First-principles data

| crystal | space group | case | theory | remark | result |
|---|---|---|---|---|---|
| monoclinic HfO2 | P21/c | La on Hf's site next to W on Hf's site, charge +1, atom: O with 1 W at 1.89 Å and 2 Hf at 2.21 to 2.24 Å, 1.9 Å from the defect | HSE06 ΔSCF on r²SCAN geometries | such values missed their lab check | O 1s core-level shift relative to the same site in the perfect crystal 1.13 eV; ΔE_B(O 1s) relative to the perfect-crystal O site average 0.87 eV |
| θ-Al2O3 | C2/m, monoclinic | substitutional Hf impurity at the Al site next to a substitutional N impurity at the O site, charge -1, spin 1/2, on the Al site with 6 O at a mean 1.93 Å and the O site with 4 Al at a mean 1.93 Å, about Cs symmetry, nucleus: O with 3 Al at 1.78 to 1.83 Å, 3.2 Å from the atom with the most spin | r²SCAN on HSE06 geometries | - | ¹⁷O C_Q 3.22 MHz; Voronoi spin population of the atom 0.083 electrons |
| α-cristobalite SiO2(101) with 4.9 single silanols per nm² | - | O atom (in C12H21O5Ti; bonded to 2 O) of the adsorbed product of the step O-Ti(C5Me5)(OMe)2* + O3 → O-Ti(OMe)2(C5Me5O3)* (earlier: Ti(C5Me5)(OMe)3 binds at O-H and loses OMe as MeOH), coverage 0.61 per nm² | r²SCAN ΔSCF on r²SCAN+rVV10 geometries | not checked against measurements; the product may have lower forms | initial-state part of the O 1s shift (relative to O bonded to 2 O in gaseous O3) -4.72 eV |
| the reaction SiH(CH3)3* → SiH(CH3)2* + CH3* on Mo(110) precovered with 8.0 Cl per nm² | - | 1.12 nm² cell | RPBE//rev-vdW-DF2 | the barrier may be too high, as the path starts above the reactants' lowest state; the layer rearranges into a higher form than its reference, and a lower one may exist; the reactant is unbound in this method, so this means little | transition-state energy relative to the adsorbed reactant 3.72 eV |
| initially clean (100) surface of ZrN after 2.4 N per nm² have each been replaced by 2 O | - | removal of one surface atom as Zr(g), 0.84 nm² cell | r²SCAN+rVV10 | not checked against measurements; a rebuilt layer, which a real surface needn't reach; an upper bound | removal energy at the easiest site found, with any ligands taken from the surface 7.79 eV |
| amorphous 1:1:2 indium-gallium-zinc oxide | - | Ga atom (bonded to 4 O; 3.29 Å from the defect) at an O vacancy (charge 0; the missing O was bonded to 2 In and 2 Zn; nearest metals Zn at 1.6 Å, In at 1.9 Å, In at 2.4 Å, Zn at 2.6 Å and Ga at 3.3 Å) | DFT-r2SCAN | such values missed their lab check; a learned potential made the glass | nuclear quadrupole coupling constant C_Q of ⁷¹Ga 11.5 MHz; η (EFG) 0.75 |
| gaseous ZrPh(OMe)3 | - | name: trimethoxo(phenyl)zirconium | PBE0-D3(BJ)//ωB97X-D3(BJ) | not checked against measurements | vertical IE 8.39 eV; adiabatic ionisation potential (AIP) for forming the rearranged cation 7.57 eV |
| breaking of the Ga-O bond in a cluster model of Ga2O3, GaCl2(H2O)-OGa(OH)2(H2O), on reaction with F⁻ in the aqueous phase | - | 3 further explicit waters, etchant at 1 mol/L, a path on which the metal first binds the new group | ωB97M-V/SMD//B3LYP-D4 | this method missed its lab check; the change with temperature is unreliable; the metal has fewer neighbors than in many solids, so may react far more easily than its film; the metal may hold too few waters; ωB97M-V's barriers on metals are below measured ones; forms with a further bridge, which can be much lower, were left out | largest free energy barrier at 80 °C measured from the reactants or any preceding minimum 29.1 kJ/mol; log10 k (Eyring, per bond, k in s⁻¹, 80 °C, 1 M etchant) 8.6 |
| ZrC | Fm-3m | Mn on C's site, rich limits set by the pure elements or spontaneous vacancies, ignoring other compounds | RPBE on r²SCAN geometries | not checked against measurements | defect formation energy of dissolved Mn, Zr-rich chemical potentials, bulk Mn reference 4.69 eV; defect formation energy of dissolved Mn, C-rich chemical potentials, bulk Mn reference 5.57 eV |
| C2H5 adsorbed on the Ru(0001) surface at an ethylbenzene precoverage of 1.3 nm⁻² | - | 1.59 nm² cell, PhEt: ethylbenzene | rev-vdW-DF2 | - | shortest C-Ru distance (adsorbate C, surface Ru) 2.19 Å; shortest H-Ru distance (adsorbate H, surface Ru) 1.91 Å; longest C-H bond length in the adsorbate 1.17 Å; length of the C–C bond in the adsorbed state 1.54 Å |
| hexagonal GaN | - | substitutional Mn impurity at the Ga site next to a substitutional Zn impurity at the Ga site, charge 0, spin 3/2, about Cs symmetry, nucleus: Zn with 4 N at 2.00 to 2.13 Å, part of the defect, 3.2 Å from the atom with the most spin | DFT-HSE06 | the isotropic part lacks core polarization | ⁶⁷Zn principal hyperfine coupling constant (smallest in magnitude) 3.68 MHz; ⁶⁷Zn principal hyperfine coupling constant (intermediate in magnitude) 3.88 MHz; largest-magnitude principal value of the ⁶⁷Zn hyperfine tensor 3.93 MHz |
| β-Ga2O3 | - | interstitial Li atom, charge +1, Cs symmetry, atom: the defect's Li, with 4 O and 4 Ga as neighbours | DFT-r2SCAN | - | on-site force constant along the stiffest axis (all other atoms fixed) 16.7 eV/Å²; self-force constant along the middle principal axis with the rest of the lattice frozen 6.41 eV/Å²; on-site IFC (softest axis, other atoms fixed) 2.94 eV/Å² |
| second transition state of water attack on the SiGe model cluster GeH2(SiH3)-SiH3 in aqueous solution (Ge–Si cleavage pathway) | - | 6 further explicit waters, in pure water, direct path with no adduct; at this point: 2 H transfers | ωB97M-V/SMD//B3LYP-D4 | - | central Ge atomic charge (IAO) 0.63 e; partial charge on the leaving silicon from intrinsic atomic orbital analysis -0.17 e |
| amorphous GaZnO_x (Ga/Zn = 2/1) | - | O atom (bonded to 2 Ga and 1 Zn; 2.95 Å from the defect) at an O vacancy holding one H (charge +1; as H on metal; the missing O was bonded to 2 Ga and 2 Zn; nearest metals Zn at 1.9 Å, Ga at 1.9 Å, Zn at 2.4 Å, Ga at 2.4 Å and Zn at 3.4 Å) | LAK on r²SCAN geometries | such values missed their lab check; a learned potential made the glass | ¹⁷O quadrupolar coupling constant C_Q -4.98 MHz |
| NiSi | Pnma, orthorhombic | Pt_Ni-H_i pair, MnP type structure, 96-site supercell, 3.73 Å apart, sharing no host neighbours, H beside 3 Ni and 2 Si | DFT-r2SCAN | - | nearest H–Ni separation 1.67 Å |
| SiH3N(CH3)2* → SiH2N(CH3)2* + H* on Co/Si-terminated CoSi(100) with 0.6 iPr-dad per nm² | - | 1.56 nm² cell, iPr-dad: 1,4-diisopropyl-1,4-diazabutadiene | optB88-vdW//rev-vdW-DF2 | the same calculation in rev-vdW-DF2 missed its lab check on clean surfaces' barriers; it may split as it lands; the top lies below the separated reactants or products | transition-state energy relative to the adsorbed reactant -0.06 eV |
| amorphous In-Zn oxide (In:Zn = 5:1) | - | In atom (bonded to 6 O; to 5 O without the defect; 3.52 Å from the defect) at interstitial H (charge -1; as a hydroxyl; nearest metals Zn at 2.3 Å, Zn at 2.6 Å, In at 2.7 Å, In at 2.7 Å and In at 3.0 Å) | DFT-r2SCAN | not checked against measurements; a learned potential made the glass; it may ionize in a larger cell; metals trap two of the electrons, and in HSE06 such forms are almost never as stable as charge +1; includes a lasting rearrangement of the glass; without the cell's charged background, about 0.2 eV higher per unit of positive charge; with the core hole its sign may differ | initial-state ΔBE(In 1s) vs. the In mean in the defect-free film -0.19 eV; In 1s binding energy shift in the initial-state approximation, relative to the same atom without the defect 0.04 eV |
| amorphous 1:4:1 indium-gallium-zinc oxide | - | O atom (bonded to 2 Ga and 1 Zn; 2.81 Å from the defect) at an O vacancy with one H 3.1 Å away (charge -1; as H on metal; the missing O was bonded to 3 Ga; the metals nearest to the vacant site are Ga at 1.6 Å, Ga at 2.3 Å, Ga at 2.6 Å, Ga at 3.0 Å and Zn at 3.2 Å) | DFT-r2SCAN | such values missed their lab check; a learned potential made the glass; it may ionize in a larger cell; metals trap two of the electrons, and in HSE06 such forms are almost never as stable as charge +1; includes a lasting rearrangement of the glass | ¹⁷O quadrupolar coupling constant C_Q 5.64 MHz; η (EFG) 0.66 |
| Co | P63/mmc, hexagonal | freestanding (0001) thin film (t = 1.19 nm), 6 atomic layers, with 9.6 O atoms/nm² adsorbed in an ordered layer on the top face, 300 K, current along [1-100] | DFT-PBEsol | not checked against measurements | ballistic Landauer conductance per unit width at μ − E_F = -0.2 eV 14.0 G₀/nm; ballistic Landauer conductance per unit width at μ − E_F = -0.1 eV 14.6 G₀/nm; ballistic Landauer conductance per unit width at μ − E_F = +0.1 eV 15.9 G₀/nm; ballistic Landauer conductance per unit width at μ − E_F = +0.2 eV 16.1 G₀/nm |
| Hf2Si2O5N2 (amorphous) | - | reaction Si-N + HBr → Si-Br + H-N of one molecule with one Si-N bond, mean over 3 typical bonds | rev-vdW-DF2 on r²SCAN+rVV10 geometries | the same calculation in r2SCAN+rVV10 missed its lab check on reaction energies; a learned potential made the glass; the search is unsure in glasses with a metal; many such bonds gave no path; at some sites the attacked bond doesn't fully break | reaction energy relative to the gas-phase molecule and the pristine glass (negative = exothermic) 0.65 eV |
| hydroxylated h-La2O3(0001) with 10.0 OH nm⁻² | - | surface O atom (bonded to H and 2 La, and to Al of the adsorbate; 0.2 Å above the adsorbate-free surface's top heavy atom) beside the adsorbed product of the step O-AlMeCl* + H2O → O-AlCl(OH)* + CH4 (earlier: AlMe2Cl monomer binds at O-H and loses Me as CH4), coverage 0.83 per nm² | PBEsol ΔSCF on r²SCAN+rVV10 geometries | its lab check passed, but had no case like this; one of several forms of this termination; the surface is metastable, as it has a lower form; the substrate's O line converged slowly; the product may have lower forms; a little less sure, as it converged slowly | O 1s chemical shift referenced to the substrate's own O 1s line 3.35 eV |
| a single Ir adatom on Ir(111) with a quarter monolayer of C | - | - | RPBE | the same calculation in r2SCAN+rVV10 missed its lab check on metal adatoms; the added element's arrangement is assumed | E_ad, free-atom reference (negative for exothermic adsorption) -6.812 eV |
| c-Si | - | substitutional Se impurity next to an interstitial H atom, charge 0, spin 1/2, about C3v symmetry, nucleus: Si with 4 Si at 2.35 to 2.36 Å, 3.86 Å from the atom with the most spin, mean of 3 alike | PBEsol on HSE06 geometries | the cell is far too small for this state; the isotropic part lacks core polarization | A_iso(²⁹Si) -19.5 MHz; anisotropic HF interaction constant b for ²⁹Si (defined by A∥ = a + 2b) -0.52 MHz |
| amorphous Si3N4 with NH2 and NH (rearranged configuration) | - | one impact of a neutral 25 eV Cl atom, incident along the normal, on a line that passes 1.12 Å from N 4.2 Å below the top and 0.41 Å from Si 5.2 Å below the top, slab at 0 K, depths below the host's highest atom, negative above it | r²SCAN molecular dynamics | one trajectory, not a mean; a learned potential made the glass | depth z of the projectile 33 fs into the simulation 2.73 Å; depth z of the projectile 39 fs into the simulation 3.35 Å; depth z of the projectile 45.4 fs into the simulation 3.85 Å; depth z of the projectile 83.6 fs into the simulation 4.37 Å; depth z of the projectile 241.1 fs into the simulation 3.74 Å; depth z of the projectile 362.5 fs into the simulation 3.85 Å |
| Zn at the fcc Rh Σ9 (114)[1-10] symmetric tilt GB | - | one solute atom per 1.23 nm² | DFT-r2SCAN | only its sign was checked against measurements; the host has moments that may be an artifact; the fracture surfaces are metastable | Rice-Wang embrittlement energy per solute atom, signed negative for embrittlers and positive for cohesion enhancers, solute not redistributed after cleavage -0.05 eV; ΔW_sep (solute at its as-cleaved surface site) -0.01 J m-2 |
| 2H-WS2 | P63/mmc, hexagonal | substitutional Mo impurity at the W site next to an interstitial H atom, 2H polytype, at the measured lattice, charge +1, Cs symmetry, local vibrational mode: the 5th highest of 5, mostly of atoms other than the defect's H, in a phonon gap | DFT-r2SCAN | its lab check passed, but had no case like this | harmonic vibrational frequency 197 cm-1 |
| amorphous 3:2:1 indium-gallium-zinc oxide | - | In atom (bonded to 6 O; 3.58 Å from the defect) at an O vacancy holding one H (charge -1; as H on metal; the missing O was bonded to 1 In, 2 Ga and 1 Zn; nearest metals Ga at 1.8 Å, In at 1.9 Å, Ga at 2.3 Å, Zn at 2.3 Å and Ga at 3.5 Å) | LAK on r²SCAN geometries | such values missed their lab check, which had only other elements; a learned potential made the glass; metals trap two of the electrons, and in HSE06 such forms are almost never as stable as charge +1 | C_Q(¹¹⁵In) 144 MHz |
| 4H-SiC | - | substitutional Sc impurity at the Si site next to a C self-interstitial, 4H polytype, charge +1, on the Si site with 4 C at 1.88 to 1.89 Å and the C site with 4 Si at 1.89 Å, atom: Sc with 6 C at 2.07 to 2.70 Å and 3 Si at 2.69 Å, part of the defect | PBEsol ΔSCF on r²SCAN geometries | such values missed their lab check, which had only other elements | Sc 2p binding energy minus that of scandium substituting for silicon in charge state -1 0.65 eV |
| diamond-cubic Ge | - | substitutional Co impurity, at the measured lattice, charge -2, spin 3/2, about Td symmetry | PBEsol on HSE06 geometries | - | spin population summed over all Co atoms 1.72 electrons; spin population summed over all Ge atoms 1.28 electrons |
| amorphous InGaO_x (In/Ga = 2/1) | - | O atom (bonded to 3 In and 1 Ga at 1.85 to 2.38 Å), defect-free, quenched sample 7 | LAK on r²SCAN geometries | such values missed their lab check; a learned potential made the glass | ¹⁷O quadrupolar coupling constant C_Q 3.04 MHz |
| Y3Al5O12 garnet | - | substitutional Cr impurity at the Al site, on the 16a site with 6 O neighbours at a mean 1.92 Å | DFT-HSE06 | a charge may not be stable; this method missed its lab check | most positive thermodynamically stable charge state 2 e |
| amorphous InGaO_x (In/Ga = 1/2) | - | O atom (neighbours Ga at 1.91 Å (which has 4 O), Ga at 1.93 Å (5 O), In at 2.05 Å (5 O); 1.44 Å from the defect) at an O vacancy (charge +2; the missing O was bonded to 1 In and 2 Ga; nearest metals Ga at 1.7 Å, Ga at 2.0 Å, In at 2.5 Å, Ga at 3.0 Å and Ga at 3.0 Å) | r²SCAN with a full core hole | such values missed their lab check; a learned potential made the glass | oxygen K-edge absorption threshold shift ΔE relative to the same atom in the absence of the defect 0.51 eV; ΔE_centroid (O K-edge XAS, relative to the same atom without the defect) -0.03 eV |